First-principles data

Fr2Hf(BO3)2 in R-3m
functional: r2SCAN shifted to the HSE06 gap
refractive index perpendicular to the c axis at 589 nm: 1.76
refractive index along the c axis at 589 nm: 1.70

hexagonal Mg5Au3 in P63/mcm
functional: r²SCAN
perceptual lightness L*: 92
CIELAB a*: -1
CIELAB b*: 4
chroma C*: 4

rhombohedral FeVF6 in R-3
functional: r2SCAN+U
rigidity modulus: 38.4 GPa
modulus of elasticity in tension: 80.8 GPa
Poisson ratio (ν): 0.05
mass density: 3.66 g/cm^3
bulk modulus under hydrostatic loading: 24.4 GPa
universal anisotropy: 3.6

monoclinic K2CrSnF6 in C2/m
functional: r2SCAN+U
volume per atom: 16.7 Å^3/atom

tetragonal Ta5W4Cr in P4/mmm
functional: r²SCAN
Ta 5d electron count per atom (filled states): 4.0
centre of gravity of the occupied Ta 5d states with respect to the Fermi energy: -2.14 eV
W 5d electron count per atom (filled states): 5.0
centre of gravity of the occupied W 5d states with respect to the Fermi energy: -2.06 eV
Cr 3d electron count per atom (filled states): 5.1
centre of gravity of the occupied Cr 3d states with respect to the Fermi energy: -1.45 eV

VAlAsO in P4/nmm
functional: r²SCAN
interband ε2 at 0.5 eV: 8.6
interband ε2 at 0.75 eV: 7.6
interband ε2 at 1 eV: 7.6
interband ε2 at 1.25 eV: 7.5
interband ε2 at 1.5 eV: 7.9
interband ε2 at 2 eV: 15

monoclinic C9H18S2Te in P21
functional: r2SCAN+rVV10
mean atoms-in-molecules (AIM) basin volume for C: 8.9 Å3
mean atoms-in-molecules (AIM) basin volume for H: 6.4 Å3
mean atoms-in-molecules (AIM) basin volume for Te: 37.6 Å3
mean atoms-in-molecules (AIM) basin volume for S: 25.7 Å3

monoclinic Ag5GeTe6 in C2/m
functional: r2SCAN+rVV10
volume per atom: 24.5 Å^3/atom

tetragonal Cd2AuGaTe4 in I-42m
functional: r2SCAN+rVV10
energy above the convex hull: 42 meV atom⁻¹
cohesive energy per atom: 2.80 eV atom⁻¹
mass density: 6.51 g/cm^3
ΔHf (incl. SOC): -0.345 eV atom⁻¹

monoclinic Fr3NpCl6 in C2/m
functional: r2SCAN+rVV10 shifted to the HSE06 gap
n∞: 1.64
high-frequency dielectric constant: 2.70
real refractive index (589 nm): 1.66
birefringence Δn at long wavelengths: 0.031
Δn at 589 nm: 0.036
reciprocal dispersive power: 41

monoclinic gallium in C2/m
functional: r²SCAN
Drude plasma energy ħΩ_p: 10.72 eV
rms electron group velocity at EF: 15.6 ×10⁵ m/s
ρλ: 6.96 ×10⁻¹⁶ Ω m²
smallest principal plasma frequency: 10.07 eV
ħω_p (max): 11.89 eV
ρλ product along the best axis: 5.89 ×10⁻¹⁶ Ω m²

Ca2NiSn2 in C2/m
functional: r²SCAN
electronic density of states N(EF) with SO coupling: 0.48 per eV per atom

orthorhombic ReGa5 in Cmce
functional: r²SCAN
minimum Ga–Ga interatomic distance: 2.38 angstrom
first-neighbor distance r(Re–Ga): 2.48 angstrom

tetragonal CaY2Zn in P4/mmm
functional: r²SCAN
reflectance at 450 nm: 48 %
reflectance at 550 nm: 63 %
reflectance at 633 nm: 61 %
reflectance at 650 nm: 61 %

Rb6H5Cl in C2/m
functional: r²SCAN
r2SCAN band gap before spin-orbit correction: 3.80 eV

Co2(SO4)3 in P-1
functional: HSE
calculated bandgap: 2.54 eV

monoclinic Tl2BiP2S7 in C2/c
functional: r2SCAN+rVV10
elastic tensor component C44: 6.0 GPa
elastic tensor component C55: 4.7 GPa
elastic tensor component C66: 9.8 GPa
elastic tensor component C15: -4.2 GPa
elastic tensor component C25: -1.6 GPa
elastic tensor component C35: 2.8 GPa

FeRuP2 in Pmc21
functional: r²SCAN
magnetization M: 0.00 Bohr magnetons per atom

trigonal Mo3SeBr7 in P3m1
functional: r2SCAN+U+rVV10 shifted to the HSE06 gap
calculated absorption onset energy minus bandgap: 0.67 eV
direct absorption onset at α = 10 μm⁻¹: 3.31 eV
direct-transition absorption coefficient α(589 nm): 0.00 per μm
ideal solar cell efficiency η (thickness L = 0.5 μm, direct absorption): 5.9 %

orthorhombic Ti4AuC2 in Cmcm
functional: r²SCAN
real permittivity ε′ at 633 nm: 3.9
imaginary part of the dielectric function at 633 nm: 15

triclinic CuU3O10 in P-1
functional: r²SCAN
CBM effective mass: 9.50 m_0

triclinic C30H34O2 in P-1
functional: r2SCAN+rVV10
elastic tensor component C11: 28.3 GPa
elastic tensor component C12: 3.7 GPa
elastic tensor component C13: 6.6 GPa
elastic tensor component C22: 24.6 GPa
elastic tensor component C23: 8.3 GPa
elastic tensor component C33: 21.4 GPa

hexagonal Ti4GaC2Bi in P-6m2
functional: r²SCAN
density of states at the Fermi level: 0.39 per eV per atom

FePdCl6 in C2/c
functional: r2SCAN+U+rVV10
density of states effective mass of holes: 12 m_0
hole effective density of states (Nv) at 300 K: 1.1e+21 cm⁻³
splitting between the top valence band and the next same-spin band: 0.00 eV